Q: What does r²SCAN give for InGaZnO₄:V (R3m, 11.1% substitution on the Ga site, [V] = 1.4×10²¹ cm⁻³) (periodically doped crystal, Ga and Zn segregated by layer, neutral dopants in a C_s configuration, cell held at the pristine r2SCAN size and shape, no spin-orbit interaction) (remark: not checked against measurements; another form is close in energy, and other methods may prefer it)?
A: The projection of the CBM state onto V is 1.2 % and the minority-minus-majority spin splitting of the conduction band minimum (CBM) is 0.015 eV.

Task: estimate the r²SCAN result for Ia-3 In₂O₃ with 4.8×10²⁰ Hf atoms/cm³ occupying 1.56% of the In positions (ordered array of neutral impurities, 6 nearest-neighbor O, pure host's r2SCAN lattice, local symmetry 2, spin-orbit coupling neglected) (remark: the same calculation in HSE06 missed its lab check; another form is close in energy, and other methods may prefer it).
Answer: computed change in E_g with doping (host-like valence edge to host-like conduction edge) 0.036 eV

Q: What does r2SCAN + transition-state theory give for O-site vacancy in 2:1 In:Ga amorphous oxide (cation atomic ratio) (site mean) (remark: a learned potential made the glass; not checked against measurements; leaves out hops that are too fast for the theory, which lowers the mean)?
A: The lg(k/s⁻¹) of lowest-barrier vacancy hopping at 100 °C in charge state +2 is 5.5 and the lg(k/s⁻¹) of lowest-barrier vacancy hopping at 250 °C in charge state +2 is 7.7.

Task: estimate the RPBE result for Al occupying a Ru site at the coincidence-site-lattice Σ9 (221)[1-10] symmetric tilt boundary in CsCl-type RuAl (one antisite per 0.80 nm² of boundary area) (remark: not checked against measurements).
Answer: E_seg,min (from a substitutional site in bulk RuAl, negative if bound) -0.72 eV

Task: estimate the RPBE at r2SCAN's lattice result for Al_Si–Fᵢ in alpha-quartz silica (charge -1, C1 symmetry, atom: the defect's Al, with 4 O as neighbours).
Answer: Einstein frequency along the stiffest axis (all other atoms fixed) 588 1/cm

Q: What does GGA-PBEsol give for NbN (niobium nitride) [#225] (under equibiaxial tensile strain in the (100) plane, relaxed along the normal) (remark: in r2SCAN the structure is unstable, or nearly so, even before it's strained)?
A: The mean in-plane Cauchy stress at a biaxial strain of 0.8% is 6.22 GPa, the mean in-plane Cauchy stress at a biaxial strain of 2% is 14.1 GPa, the mean in-plane Cauchy stress at a biaxial strain of 4% is 24.5 GPa, the mean in-plane Cauchy stress at a biaxial strain of 6% is 32.1 GPa, the mean in-plane Cauchy stress at a biaxial strain of 8% is 36.9 GPa and the mean in-plane Cauchy stress at a biaxial strain of 10% is 39.9 GPa.

Task: estimate the r²SCAN result for a Zn atom (bonded to 4 O; 3.31 Å from the defect) at an O vacancy (charge 0; the missing O was bonded to 1 Ga and 3 Zn; nearest metals Zn at 1.4 Å, Ga at 1.6 Å, Zn at 2.4 Å, Zn at 2.6 Å and Zn at 3.3 Å) in amorphous InGaZnO_x (In/Ga/Zn molar ratio 1/3/6) (remark: not checked against measurements; a learned potential made the glass; includes a lasting rearrangement of the glass; with the core hole its sign may differ).
Answer: initial-state Zn 1s core-level shift (CLS) from the mean Zn binding energy in the defect-free film 0.23 eV and initial-state ΔBE(Zn 1s) vs. the same atom without the defect -0.13 eV

Q: What does PBEsol on rescaled r2SCAN geometries give for Cl trapped at a vacancy of Mo in Mo3Si [Pm-3n] (Cl next to 6 Mo and 3 Si, including the vacancy's formation, Cl taken from HCl with release of H2, removed Mo referred to the pure element) (remark: not checked against measurements)?
A: The E_sol (no ZPE) is 4.54 eV and the energy of dissolution (r2SCAN ZPVE included) is 4.54 eV.

Q: What does r2SCAN on HSE06 geometries give for Zr_La–Hᵢ in hexagonal lanthanum oxide (charge +1, spin 1/2, about C1 symmetry, nucleus: O with 1 H at 1.02 Å and 5 La at 2.47 to 2.94 Å, 1.02 Å from the atom with the most spin) (remark: this charge is never the stable one; in a test radical the isotropic part was over 25% off the all-electron value)?
A: The ¹⁷O hyperfine coupling (A_xx + A_yy + A_zz)/3 is -115 MHz and the axial component of the ¹⁷O hyperfine tensor, (A∥ − A_iso)/2 is -16.6 MHz.

Q: What does HSE06 on r2SCAN geometries give for an O atom (bonded to 3 In and 1 Ga; 2.72 Å from the defect) at an O vacancy holding two H (charge +2; as one H on metal and a hydroxyl; the missing O was bonded to 3 Ga; nearest metals Ga at 1.9 Å, Ga at 2.0 Å, Ga at 2.4 Å, In at 3.3 Å and Ga at 3.3 Å) in amorphous In-Ga oxide (In:Ga = 1:1) (remark: such values missed their lab check; a learned potential made the glass)?
A: The ¹⁷O C_Q is -1.73 MHz.

Q: What does HSE06 on r2SCAN geometries give for InSb (space group F-43m) doped with 9.0×10²⁰ cm⁻³ Si occupying 6.25% of the In sublattice (neutral dopants in a periodic supercell, lattice constants fixed at the undoped r2SCAN+rVV10 values, without SOC) (remark: this method missed its lab check; the sampled k-points may miss some valleys)?
A: The m*_e,opt is 0.203 m₀ and the bare plasma frequency ω_p is 2.47 eV.

Task: estimate the optB88-vdW//rev-vdW-DF2 result for Co(CO)₃(NO)* → Co(CO)₂(NO)* + CO* on CoSi₂(111) with Si termination and a CO precoverage of 3.6 per nm² (surface cell area 1.12 nm²) (remark: the same calculation in rev-vdW-DF2 missed its lab check on clean surfaces' barriers; any barrier to entering the layer is left out).
Answer: energy of the activated complex relative to the reactant in the gas phase -0.18 eV

Q: What does r²SCAN give for a single H atom inserted into amorphous Ta₇₅Si₂₅ (one cell, deepest site, neighbors: Ta (1.99 Å), Ta (2.02 Å), Ta (2.07 Å), Ta (2.11 Å), ZPE excluded) (remark: this method missed its lab check on diffusion barriers; a learned potential made the glass)?
A: The dissolution energy per atom from gaseous H₂ at the most stable site is -0.51 eV.

Task: estimate the r2SCAN on HSE06 geometries result for Sr on Hf's site next to Sr on Hf's site in HfO2 [Pca21] (charge -1, spin 1/2, about C1 symmetry, nucleus: Hf with 7 O at 2.04 to 2.22 Å, 2.1 Å from the atom with the most spin) (remark: the electron may be partly the host's own; the isotropic part lacks core polarization).
Answer: A_iso(¹⁷⁷Hf) -21.7 MHz and dipolar ¹⁷⁷Hf hyperfine coupling constant T (A∥ = a_iso + 2T) 1.05 MHz

Q: What does HSE06 on r2SCAN geometries give for an O atom (bonded to 2 In and 2 Zn; 2.49 Å from the defect) at an O vacancy holding one H (charge -1; as H on metal; the missing O was bonded to 1 In and 2 Ga; nearest metals Ga at 1.7 Å, Ga at 1.8 Å, In at 2.4 Å, Zn at 2.8 Å and Zn at 3.2 Å) in amorphous form of InGaZnO₄ (remark: such values missed their lab check; a learned potential made the glass; metals trap two of the electrons, and in HSE06 such forms are almost never as stable as charge +1)?
A: The ¹⁷O C_Q is 1.97 MHz.

Task: estimate the PBEsol on r2SCAN geometries result for a single interstitial Ti atom in a-Si₂N₂O (q = 0, average of the lowest-energy sites of the cells) (remark: not checked against measurements; a learned potential made the glass; the guest binds to a flaw of the glass in some cells; the glass settled further in some cells; this method may prefer other sites).
Answer: heat of solution relative to bulk Ti 0.07 eV and solution energy referenced to the isolated Ti atom -5.75 eV

Q: What does HISS give for Gaᵢ in zinc-blende gallium phosphide [#216] (spin magnetic moments of 1 and 0 μB in charge states +2 and +1, respectively, metastable in charge state +1) (remark: such values missed their lab check)?
A: The vertical luminescence energy for conduction-band electron capture, initial defect charge +2 is 1.58 eV, the vertical photoionization energy for electron emission from charge state +1 is 1.84 eV, the E_em^vert (h⁺ capture, initial q = +1) is 0.70 eV and the vertical excitation energy from the VBM to the defect level, initial charge state +2 is 0.96 eV.

Q: What does r2SCAN+rVV10 give for the reaction Nb-O + HF → Nb-F + H-O of one molecule with one Nb-O bond in amorphous Nb₂O₅ network (product state at one 3.99 Å bond chosen for a low-energy transition state, attacked Nb bonded to 6 O, leaving O bonded to 2 Nb at 55° and 167° to that bond) (remark: a learned potential made the glass; other bonds change too; the molecule falls apart with no barrier; the attacked bond doesn't fully break)?
A: The Nb–O distance (attacked atom to leaving atom) is 3.75 Å, the interatomic distance from the attacked Nb center to the F of the reacting molecule is 1.89 Å, the distance of the transferred hydrogen atom from the molecule's fluorine atom is 2.00 Å and the distance between the leaving-group oxygen and the transferring hydrogen is 0.98 Å.

Task: estimate the B3LYP-D4/C-PCM result for the first transition state in the aqueous cleavage of the Ti-O bond of Ti(OH)2F-OTi(OH)3 (a cluster model of TiO2) by F⁻ (3 further explicit waters, etchant at 1 mol/L, a path on which the metal first binds the new group; at this point: Ti-F forms).
Answer: imaginary frequency magnitude 125 1/cm

Task: estimate the r2SCAN + Kubo-Greenwood on PBEsol geometries result for antisite disorder in Ni₃Al (trinickel aluminide) [#221] (order parameter η = 0.74 (η = 1 ordered, η = 0 random), parallel initial spins, ions fixed at their sites, isotropic average over directions) (remark: not checked against measurements; the extrapolation to zero broadening is over 20% unsure; spin-orbit coupling, which is left out, would probably raise it; functionals differ widely on it; any ferromagnetism of this host is weak, and may not be real; this functional tends to overestimate metals' moments).
Answer: residual resistivity ρ_↑ of the spin channel parallel to the initial magnetic moments 69 μΩ·cm and residual resistivity ρ_↓ of the spin channel antiparallel to the initial magnetic moments 240 μΩ·cm

Task: estimate the HSE result for Al on Zr's site next to Al on Zr's site in monoclinic ZrO2 [P21/c] (charge -1, spin 1/2, about C1 symmetry, nucleus: Zr with 7 O at 2.09 to 2.25 Å, 4.0 Å from the atom with the most spin) (remark: this charge is never the stable one; the isotropic part lacks core polarization).
Answer: ⁹¹Zr dipolar hyperfine term T (A∥ = a_iso + 2T) -0.72 MHz

Task: estimate the r2SCAN with semicore states result for an O atom (bonded to 4 Zn at 1.89 to 2.41 Å) in amorphous InGaZnO_x (In/Ga/Zn molar ratio 1/1/4) (quenched structure 6, no defects) (remark: such values missed their lab check; a learned potential made the glass).
Answer: ¹⁷O C_Q 2.00 MHz

Task: estimate the harmonic transition-state theory on RPBE//rev-vdW-DF2 result for the bond-breaking step HCOOH* → COOH* + hydrogen adatom on ruthenium (10-15) with a preadsorbed CO density of 8.9 nm⁻² (surface cell area 1.35 nm²) (remark: the layer rearranges into a higher form than its reference, and a lower one may exist; the barrier may be too high, as the path starts above the reactants' lowest state; the search may have missed a lower arrangement of the layer).
Answer: log10 of the reverse rate constant in s⁻¹ at 300 °C, per site at unit coverages 6.9

Task: estimate the B3LYP-D4/C-PCM result for the first transition state in the aqueous cleavage of the Hf-O bond of Hf(OH)3-OHf(OH)3 (a cluster model of HfO2) by NH2OH (by its O) (3 further explicit waters, etchant at 1 mol/L, a path on which the metal first binds the new group; at this point: Hf-O forms).
Answer: Hf–O distance to the leaving group 2.146 Å, imaginary frequency magnitude 110 1/cm, r(Hf–O, forming) 3.206 Å and angle between the forming bond and the leaving-group bond 75 degrees